DFT results

At the RPBE//rev-vdW-DF2 level, an adlayer of atomic Al on Al/Sc-terminated Al3Sc(111) (1.16 nm² cell) (remark: not checked against measurements) shows an average formation energy per adsorbate with respect to solid Al, 0.9 adsorbates/nm² of 0.10 eV, an average formation energy per adsorbate with respect to solid Al, 13.8 adsorbates/nm² of -0.07 eV and an average formation energy per adsorbate with respect to solid Al, 16.4 adsorbates/nm² of 0.02 eV.

According to harmonic transition-state theory on r2SCAN+rVV10//rev-vdW-DF2, the dissociation of adsorbed Al(CH3) into adsorbed Al and CH3 on the Ru(10-15) surface (remark: the same calculation in rev-vdW-DF2 missed its lab check on barriers) has a log10 k_fwd (s⁻¹) at 200 °C of 10.8, a log10 k_fwd (s⁻¹) at 300 °C of 10.9, a log10 k_fwd (s⁻¹) at 400 °C of 11.0 and a log10(k_rev/s⁻¹) at 300 °C, per site at unit coverages of 8.1.

At the r²SCAN level, the peroxide state of self-trapped holes (charge +2) in amorphous In-Ga oxide with cation ratio In:Ga = 1:1 (within a few angstroms of one oxygen site at the valence band top, originally bonded to gallium at 1.82 and 1.88 Å and indium at 2.26 Å, Fermi level at the conduction band bottom, relative to the film without the defect) (remark: a learned potential made the glass; not checked against measurements, and a related check on crystals missed; one site in one model) shows a charged-state formation energy (q = +2) of 3.37 eV.

At the DD-PBE0 level, F on O's site in amorphous In-Ga-Zn oxide (In:Ga:Zn = 1:3:6) (at an O site originally bonded to Ga at 1.87 Å, Ga at 1.95 Å, Zn at 1.99 Å, Zn at 2.33 Å, Fermi level at the conduction band minimum, against ½F2 and ½O2) (remark: a learned potential made the glass; not checked against measurements; one site in one model) shows a charged-state formation energy (q = +1) of 0.17 eV and a charged-state formation energy (q = -1) of 0.20 eV.

According to GGA-PBEsol, the K interstitial in 4H-carborundum (space group P63mc, No. 186) (lowest-energy state along the hop path) (remark: depends on the cell's size; not checked against measurements) has a minimum principal component of the elastic dipole tensor, charge state +1, Fermi level at the valence band maximum (positive for expansion) of 16.8 eV, an intermediate principal value of the force dipole tensor (elastic dipole, positive for dilation of the crystal) in the +1 charge state, E_F at the valence band top of 16.8 eV and a highest principal component of the elastic dipole tensor, P_max (charge state +1, Fermi level at the valence band maximum, positive for expansion of the host) of 47.0 eV.

According to PBE0-D3(BJ)//ωB97X-D3(BJ), the gas-phase dissociative electron attachment e⁻ + Rh(acac)2 → Rh(acac)⁻ + acac (acac: acetylacetonato) (remark: not checked against measurements; a ground state's spin is unsure) has a thermochemical reaction threshold ΔE(0 K) of 3.40 eV.

According to r²SCAN, a Ga atom (neighbours O at 1.80, 1.80 and 1.86 Å; nearest metal Ga at 3.04 Å; 1.74 Å from the defect) at an O vacancy (charge +1; the missing O was bonded to 2 In and 1 Ga; nearest metals Ga at 1.7 Å, In at 2.0 Å, In at 2.1 Å, In at 3.1 Å and Ga at 3.2 Å) in amorphous multicomponent oxide with In, Ga and Zn cations in a mole ratio of 4:2:3 (remark: not checked against measurements; a learned potential made the glass; this method's Ga and In couplings were 30 to 70% too small in two measured radicals; the isotropic part lacks core polarization; this form is never the stable one in HSE06) has a Ga-69 isotropic HFCC of 577 MHz, a smallest-magnitude principal value of the ⁶⁹Ga hyperfine tensor of 544 MHz, a principal ⁶⁹Ga hyperfine coupling constant of intermediate magnitude of 546 MHz and a ⁶⁹Ga hyperfine coupling A_zz (largest-magnitude principal value) of 640 MHz.

According to GGA-PBEsol, P substituting for Rh at the Σ3 (112)[1-10] symmetric tilt grain boundary in RhAl with the CsCl structure (Γ = 1/0.87 atoms/nm²) (remark: not checked against measurements) has a Rice-Wang embrittlement energy per solute atom, signed negative for embrittlers and positive for cohesion enhancers, solute at its lowest-energy site on either fracture surface of -2.71 eV.

According to GGA-PBEsol, ZrO2 (tetragonal, P42/nmc) with [Ce] = 12.5% of cation sites and the dopants filling consecutive cation planes normal to the FE-phase a axis one by one (Zr28Ce4O64 supercell, zero stress) (remark: the same calculation in r2SCAN+rVV10 missed its lab check) has a ΔE vs. Pca2_1 of 5.9 meV per formula unit.

According to transition-state theory on ωB97M-V//r2SCAN+rVV10, the reaction [CHO2]* + Ru(EtCp)2 → EtCp* + [CHO2]Ru(EtCp) (Ru(EtCp)2 = bis(ethylcyclopentadienyl)ruthenium) at a full inhibitor layer of HCOOH (bound by HCOOH + OH* → CHO2* + H2O; 4.1 per nm²) on amorphous SiO2 with 4.1 OH/nm² (A = 1.45 nm², P = 10 Pa) (remark: not checked against measurements; from a constrained structure, not a true saddle; one patch of a glass that a learned potential made; the slab has a lower form; with estimated vibrations) has a base-10 logarithm of the per-site net rate in s⁻¹ at 150 °C, assuming no competing reactions of -37.5, a base-10 logarithm of the per-site net rate in s⁻¹ at 250 °C, assuming no competing reactions of -31.0 and a base-10 logarithm of the per-site net rate in s⁻¹ at 350 °C, assuming no competing reactions of -26.5.

According to GGA-PBEsol, the solute Mn on the (111) surface of Cu (space group Fm-3m) (unreconstructed, with the A step (close-packed, with a square microfacet), on the vicinal (557) surface with terraces 12.4 Å wide, one Mn per 7.6 Å of step, with Mn in place of a step-edge Cu atom) has a z − z(unrelaxed step edge) of -0.02 Å, a signed horizontal distance from the ideal, unrelaxed step edge (downhill positive) of 0.00 Å and a d_min(Mn-Cu) of 2.54 Å.

According to r2SCAN+rVV10, the reaction Al* + 3 F* + en(g) → Al vacancy + AlF3(en)(g) (en = ethylenediamine) at a top Al atom (originally bonded to 3 O and 3 F) on fluorinated α-Al2O3(0001), with 15.3 F per nm² (1.37 nm² cell) (remark: not checked against measurements) has a total reaction energy per atom removed of 2.66 eV.

At the a collision-limit estimate on r2SCAN-D4//PBE0-D3(BJ) level, the gas-phase reaction V(SiMe3)4 → V(SiMe3)3 + SiMe3 (remark: not checked against measurements) shows an upper bound on log10(k∞/s⁻¹) at 200 °C of 0.5, an upper bound on log10(k∞/s⁻¹) at 300 °C of 3.7 and an upper bound on log10(k∞/s⁻¹) at 400 °C of 6.0.

According to optB86b-vdW on r2SCAN geometries, dissolved Li in CuAl2 (space group I4/mcm) (rich limits set by the pure elements or spontaneous vacancies, ignoring other compounds) (remark: the same calculation in r2SCAN missed its lab check; this route is in doubt) has an equilibrium activation energy Q for diffusion via Al vacancies in the Cu-rich limit, measured from its lowest-energy site of 1.59 eV and an activation energy for Al-vacancy-mediated diffusion at equilibrium under Al-rich conditions, referenced to the most stable site of 1.83 eV.

At the GGA-PBEsol level, the band of the N-H stretch of hydrogen-bonded NH2 bonded to two Si (the higher in wavenumber of 2 such; one mode per cell) at the reacting site before the step N-MoCl4* + NH3 → N-MoCl3(NH2)* + HCl (earlier: MoCl5 binds at N-H and loses Cl as HCl; one surface proton had also moved) on (0001)-oriented β-Si3N4 with 6.0 NH2 and 6.0 NH surface species per nm² (computational cell 1.5 nm² in area) shows an average bond length for the stretching mode of 1.052 Å.

According to RPBE//rev-vdW-DF2, BBB on Al-terminated γ-TiAl(110) (remark: the same calculation in rev-vdW-DF2 missed its lab check) has an E_f (vs. BH3(g), H2(g)) of -2.26 eV.

According to PBEsol on r2SCAN geometries, dissolved Ni in TiN (space group Fm-3m) (rich limits set by the pure elements or spontaneous vacancies, ignoring other compounds) (remark: the same calculation in r2SCAN missed its lab check) has an equilibrium activation energy Q for diffusion via N vacancies in the Ti-rich limit, measured from its lowest-energy site of 2.68 eV and an activation energy for N-vacancy-mediated diffusion at equilibrium under N-rich conditions, referenced to the most stable site of 9.10 eV.

According to rev-vdW-DF2, the AlFI adsorbate on the Al/Ni-terminated NiAl(110) facet has a shortest Al–Ni bond length between adsorbate and surface of 2.42 Å, a minimum Al(ads)-Al(surf) bond distance of 2.73 Å, a shortest F–Al bond length between adsorbate and surface of 1.96 Å, an Al–F bond length in the adsorbate of 1.80 Å and an Al–I bond length in the adsorbate of 2.49 Å.

According to r2SCAN-D4//ωB97X-D3(BJ), the gas-phase electron-impact dissociative ionization SiF2I + e⁻ → I⁺ + SiF2 + 2e⁻ (remark: not checked against measurements) has a thermochemical reaction threshold ΔE(0 K) of 11.91 eV.

At the rev-vdW-DF2 level, the reaction Ti(N(CH3)2)2* → Ti(N(CH3)2)* + N(CH3)2* on Si-terminated C54-TiSi2(111) (remark: this method missed its lab check) shows an energy barrier for the surface reaction from the adsorbed initial state of 0.23 eV.

According to r²SCAN, the arsenic dangling bond backed by two gallium atoms in the vicinity of the interface of Al2O3 with arsenic-terminated GaAs(001) (0.7 Å into the GaAs from interface 1, the upper As-terminated (001) face of GaAs against Al2O3, total charge +1, reaction: As-H + H in a bond of the channel → bare As + H2) (remark: one path at one site in one model; the bonds that change differ from those named; an end point may not be fully relaxed; a higher saddle may be missing; more than one step, with one saddle converged; not checked against measurements) has an activation energy of the reverse reaction of 1.47 eV.

According to rev-vdW-DF2, the elementary step MoO(OH)Br2* → MoOBr2* + OH* on the Mo/N termination of β-Mo2N(001) (remark: this method puts whole depositions too far uphill) has a surface reaction energy ΔE, each adsorbate in its own cell of 0.87 eV.

According to r²SCAN, an O atom (bonded to 3 Ga; 2.45 Å from the defect) at an O vacancy holding one H (charge -1; as H on metal; the missing O was bonded to 3 Ga; nearest metals Ga at 1.5 Å, Ga at 1.6 Å, Ga at 2.1 Å, Ga at 2.7 Å and Ga at 3.4 Å) in amorphous multicomponent oxide with In, Ga and Zn cations in a mole ratio of 1:4:1 (remark: not checked against measurements; a learned potential made the glass; metals trap two of the electrons, and in HSE06 such forms are almost never as stable as charge +1; without the cell's charged background, about 0.2 eV higher per unit of positive charge; with the core hole its sign may differ) has an O 1s XPS binding energy shift (initial-state approximation) referenced to the mean of all O sites in the defect-free film of -0.14 eV and an O 1s BE shift (initial state only, same atom, defective minus pristine) of -0.37 eV.

At the r²SCAN level, an In atom (neighbours O at 2.06, 2.14, 2.16, 2.21 and 2.26 Å; nearest metal Zn at 3.03 Å; 2.11 Å from the defect) at an O vacancy (charge +1; the missing O was bonded to 1 In, 1 Ga and 2 Zn; nearest metals Zn at 1.8 Å, Zn at 2.1 Å, In at 2.1 Å, Ga at 2.4 Å and Zn at 3.5 Å) in amorphous multicomponent oxide with In, Ga and Zn cations in a mole ratio of 1:1:2 (remark: not checked against measurements; a learned potential made the glass; it may ionize in a larger cell; this method's Ga and In couplings were 30 to 70% too small in two measured radicals; the isotropic part lacks core polarization; this form is never the stable one in HSE06) shows an A_iso(¹¹⁵In) of 251 MHz, a principal ¹¹⁵In hyperfine coupling constant of least magnitude of 243 MHz, a second-strongest principal hyperfine coupling to the indium-115 nucleus of 244 MHz and a largest-magnitude eigenvalue of the In-115 hyperfine matrix of 265 MHz.

According to rev-vdW-DF2//r2SCAN+rVV10, the etch step (*O)2(*SiCl)SiCl + HCl(g) → (*O)2SiCl2 + *SiHCl (HCl breaking the Si-Si dimer bond; O inserted in two of its back bonds) on Si(100)-(2×1), with one Cl on each dimer atom (1.18 nm² cell) (remark: r2SCAN+rVV10 missed its lab check on barriers) has a ΔE‡ relative to the adsorbed state of 1.68 eV, a transition-state energy relative to the separated reactants of 1.56 eV, an E_a,rev of 2.19 eV and a highest overall barrier between any state and a later state on the energy profile of 1.68 eV.

At the r²SCAN level, ruthenium monoaluminide (space group Pm-3m, No. 221) (constant hydrostatic P = 8 GPa, tension ∥ [100], other σ_ij relaxed, σ and ε referenced to the state under P alone) shows a relative change in volume ΔV/V_0 under 15% tensile strain of 5.8 %, a relative change in volume ΔV/V_0 under 16.3% tensile strain of 6.1 %, a relative change in volume ΔV/V_0 under 17.5% tensile strain of 6.3 %, a relative change in volume ΔV/V_0 under 18.1% tensile strain of 6.4 %, a relative change in volume ΔV/V_0 under 18.8% tensile strain of 6.3 % and a relative change in volume ΔV/V_0 under 20% tensile strain of 6.3 %.

At the r2SCAN+rVV10 level, Si2Cl6 on the bare (101) surface of anatase TiO2 (adsorbed without dissociation, 0.86/nm²) (remark: at best metastable, as a reacted form is lower in r2SCAN+rVV10) shows a sum of the net atomic Bader charges over the adsorbate of 0.04 e and a change in vacuum level on adsorption of -0.29 eV.

At the ωB97M-V/C-PCM//B3LYP-D4 with no outer waters level, [Co(NH3)(H2O)5]^2+ + NH3 <=> [Co(NH3)2(H2O)4]^2+ + H2O (aqueous) (remark: the same calculation in ωB97M-V/SMD missed its lab check) shows a base-10 logarithm of the binding constant K at 25 °C of 3.8.

According to transition-state theory on rev-vdW-DF2//r2SCAN+rVV10, the reaction Si(nPr)(OMe)3 → C6H15O3Si* + H* (by C-H scission; Si(nPr)(OMe)3 = trimethoxy(propyl)silane) on clean (110) surface of tungsten (A = 1.13 nm², P = 10 Pa) (remark: this method missed its lab check on sticking probabilities; other bonds change too; with estimated vibrations) has a log10 of the rate constant of the reverse reaction in s⁻¹ at 250 °C of 0.0.

At the PBEsol (partly with r2SCAN force constants) + T-matrix and Boltzmann transport level, W on Si's site in zinc-blende GeSi (space group F-43m) (ordered model, neutral, 2 unpaired electrons, 1e20 defects/cm³) (remark: the same calculation in r2SCAN missed its lab check; leaves out scattering by the defect's spin or reorientation; from a small supercell, whose images affect the defect strongly; the real, disordered material conducts heat much less well) shows a thermal conductivity (lattice part, 200 K) of 44.8 W m-1 K-1, a thermal conductivity (lattice part, 400 K) of 26.9 W m-1 K-1 and a thermal conductivity (lattice part, 600 K) of 20.2 W m-1 K-1.

At the r2SCAN on HSE06 geometries level, Cr at the Hf position in baddeleyite-type hafnium(IV) oxide (charge -2, spin 2, about C1 symmetry, nucleus: O with 2 Hf at 1.99 to 2.07 Å and 1 Cr at 2.00 Å, 2.0 Å from the atom with the most spin) (remark: the sign means little, as η is near 1) shows a nuclear quadrupole coupling constant of ¹⁷O of 0.54 MHz.

At the r2SCAN+rVV10 level, Pca2₁ ZrO2 with 6.25% Nd on cation sites, compensated by vacancies on 1.56% of O sites (zero stress, single Zr30Nd2O63 SQS, homogeneous polarization switching via the tetragonal phase) (remark: this method missed its lab check; real films switch at far lower fields) shows an intrinsic E_c from the steepest slope of the path (forward) of 7.9 MV/cm and an intrinsic E_c from the steepest slope of the path (backward) of 4.4 MV/cm.